Simulation summary

Task: estimate the DFT (r2SCAN) result for Cd5ZnSe4Te2 in Cm.
Answer: CBM effective mass 0.10 mₑ